First-principles data

| compound | space group | system | method | remark | E_surf [J/m^2] | experiment |
|---|---|---|---|---|---|---|
| In3NAsSb | P3m1 | (11-20) surface, 6.3 Å film | GGA-PBE | - | 0.26 | - |
| GaAs | - | (110) surface plane, 10.0 Å thick layer | GGA-PBEsol | - | 0.69 | surface energy 0.73 J/m² (single crystal, (110) face, indentation bend fracture) |
| FeNi | P6̄m2 | (112̄0) surface plane, 7.4 Å thick layer | GGA-PBEsol | - | 2.63 | - |
| MoWSi₄ | C2/m | (110) surface plane, 11.9 Å thick layer | MACE-MPA-0 (machine-learned potential) | - | 2.29 | - |
| In2AlP3 | Cc | (010) surface, 3.5 Å film | DFT-LDA | - | 0.65 | - |
| MnMgGe | P4/nmm | (100) surface plane, 5.8 Å thick layer | vdW-DF-C09 | doubtful: it includes the strain energy of another functional's geometry | 1.68 | - |
| CuPt-ordered GaInP₂ | R3m | (112̄0) surface plane, 10.0 Å thick layer | MACE-MPA-0 (machine-learned potential) | - | 0.58 | - |
| anatase-type ZrO₂ | - | (001) surface plane, 8.0 Å thick layer | GGA-PBE | doubtful: it includes the strain energy of another functional's geometry | 1.08 | ZrO2 (phase not stated): mean surface energy 0.6 J/m² |
| CuAsN2 | I-42d | (110) surface, 4.8 Å film | DFT-LDA | - | 1.04 | - |
| FeSi-type RuSi | - | (001) surface plane, 7.0 Å thick layer | GGA-PBEsol | - | 2.44 | - |
| Zn₂CdMgO₄ | Cm | (010) surface plane, 5.1 Å thick layer | GGA-PBE | - | 0.90 | - |
| Nb | - | (110) surface plane, 11.7 Å thick layer | AM05 | doubtful: it includes the strain energy of another functional's geometry | 2.32 | Nb (Im-3m): mean surface energy 2.1 J/m² (high temperature, near melting point) |
| W₂Ti | Fmmm | (100) surface plane, 6.3 Å thick layer | GGA-PBE | doubtful: it includes the strain energy of another functional's geometry | 3.22 | - |
| NbTaVC₃ | Imm2 | (010) surface plane, 4.4 Å thick layer | DFT-LDA | doubtful: it includes the strain energy of another functional's geometry | 2.05 | - |
| θ-CuAl₂ | I4/mcm | (101) surface plane, 3.8 Å thick layer | GGA-PBEsol | doubtful: it includes the strain energy of another functional's geometry | 1.52 | - |
| GaSc₂N₃ | I4/mmm | (001) surface plane, 13.2 Å thick layer | PW91 | doubtful: it includes the strain energy of another functional's geometry | 0.88 | - |
| LiInTe2 | P3m1 | (11-20) surface, 4.6 Å film | GGA-PBE | - | 0.17 | - |
| Cd₃SSeTe | P3m1 | (112̄0) surface plane, 4.3 Å thick layer | GGA-PBEsol | - | 0.25 | - |
| BiSeCl | Pnma | (001) surface, 15.6 Å film | DFT-LDA | doubtful: it includes the strain energy of another functional's geometry | 0.13 | - |
| M'-YTaO4 | P2/c | (010) surface, 5.4 Å film | PW91 | - | 0.63 | - |
| Nb₂CSb MAX phase | - | (112̄0) surface plane, 8.3 Å thick layer | PET-OMAD-S (machine-learned potential) | - | 2.02 | - |
| Zn₃Sc | P6₃/mmc | (0001) surface plane, 6.5 Å thick layer | PET-OMAD-S (machine-learned potential) | - | 1.28 | - |
| Co2GeSi | C2/m | (100) surface, 17.3 Å film | r2SCAN meta-GGA | doubtful: it includes the strain energy of another functional's geometry | 1.89 | - |
| La2GaAlO6 | R-3 | (11-20) surface, 8.1 Å film | DFT-LDA | - | 1.43 | - |